Calculated properties

Q: What does GGA-PBEsol give for HfV3Si8 [Amm2] (-1.5% uniaxial strain along [001])?
A: The calculated band-gap energy is 0.00 eV.

Q: What does GGA-PBE give for FeCrB₈ [P2/m] (biaxial ε∥ = +2.4%, (001) plane) (remark: doubtful: the average over energy may be far from the value at the Fermi level itself, and can even change the other way)?
A: The DOS near EF (about ±0.2 eV) is 0.179 states/eV per atom.

Q: What does PBE+D3(BJ) give for MoW3S8 [Imm2] (remark: doubtful)?
A: The electron band mass is 0.54 mₑ.

Q: What does rSCAN give for Al₅InP₆ [Cm]?
A: The calculated band-gap energy is 2.13 eV.

Task: estimate the HSE06@PBE result for ReMo₂TaS₈ [Pmm2].
Answer: calculated band-gap energy 1.01 eV

Q: What does HSE06@PBE give for a 2D form of PtZrS₄?
A: The calculated band-gap energy is 1.47 eV.

Q: What does GGA-PBEsol give for ordered Hf₀.₂₅Zr₀.₇₅O₂ [Pm] (at the lattice parameters of HfV₃O₈)?
A: The mean nearest-neighbour (NN) spacing is 1.973 Å and the mean Zr-site bond distance (CN = 5) is 2.025 Å.

Q: What does GGA-PBE give for Al₂ZnP₂I₂ [C2] (biaxial ε∥ = +2%, (001) plane)?
A: The hole effective mass mh* harmonically averaged over directions is 0.793 mₑ, the energy relative to the unstrained structure is 5.187 meV atom⁻¹ and the mean in-plane stress σ∥ (positive = tensile) is 1.463 GPa.